Simulation summary

AlN(101̄0) with one OH on each surface Al atom and one H on each surface N atom, C atom (bonded to 3 H and In; one of 3 alike) of intact adsorbed InMe3, surface coverage 1.08 nm⁻²; r2SCAN+rVV10 (remark: the surface is metastable, as it has a lower form); interatomic distance between bonded C and H atoms 1.09 Å; interatomic distance between bonded C and In atoms 2.19 Å; vertical distance above the highest heavy atom of the adsorbate-free surface 1.8 Å
low-cristobalite SiO₂ (101) facet terminated by single silanols at 4.9/nm², C atom (in CHCoO2; bonded to H, 2 O and Co) of the adsorbed product of the step O-Co(C5H5)* + HCOOH → O-Co(O2CH)* + CpH (earlier: CoCp2 binds at O-H and loses Cp as CpH), surface coverage 0.61 nm⁻²; r2SCAN+rVV10 (remark: the product may have lower forms); interatomic distance between bonded C and H atoms 1.10 Å; shortest C-O bond distance 1.25 Å; longest C-O bond distance 1.27 Å; interatomic distance between bonded C and Co atoms 2.37 Å; vertical distance above the highest heavy atom of the adsorbate-free surface 2.6 Å
pristine Cu(111), C atom (bonded to H, 2 C and Ru; one of 2 alike) of intact adsorbed tricarbonyl(1,3-cyclohexadiene)ruthenium, surface coverage 1.14 nm⁻²; r2SCAN+rVV10 (remark: partly dissociated, with a bond stretched by over 18%; at best metastable, as a reacted form is lower); interatomic distance between bonded C and H atoms 1.08 Å; minimum bond distance r_min(C–C) 1.40 Å; d_max(C–C) 1.51 Å; interatomic distance between bonded C and Ru atoms 2.30 Å; vertical distance above the highest heavy atom of the adsorbate-free surface 3.9 Å
hydroxylated α-Al2O3(0001), with 15.3 bridging OH per nm², C atom (in a molecule with no bond to the surface; bonded to 3 H and C; one of 4 alike) of intact adsorbed Si(OEt)4, coverage 0.73 per nm²; r2SCAN+rVV10; interatomic distance between bonded C and H atoms 1.09 Å; bonded C–C distance 1.51 Å; vertical distance above the highest heavy atom of the adsorbate-free surface 3.2 Å